Computed values

Compound & Method & Remark & Result \\
\hline
one Sn adatom on pristine θ-TaN(0001) with Ta termination & rev-vdW-DF2 & - & minimum adatom–Ta distance in the ground-state adsorption geometry 2.92 Å; adatom height at the lowest-energy site, relative to the outermost atom of the clean surface 2.36 Å; Bader charge at the preferred adsorption site -0.18 e; Hirshfeld spin moment (absolute value) of the adsorbed atom at its global-minimum adsorption site 0.00 Bohr magnetons \\
single Mo adatom on the Ta(110) surface alloy with 25 at.% Si in the outermost layer & r2SCAN+rVV10 & the added element's arrangement is assumed & adatom–Ta bond length (shortest) at the lowest-barrier diffusion transition state 2.40 Å; transition-state height above the clean surface's topmost atom, for the lowest-barrier hop 1.80 Å; Bader charge at the saddle point of the lowest-barrier hop -0.32 e; unsigned Hirshfeld spin moment of the adatom in the transition state for the easiest hop 1.17 Bohr magnetons \\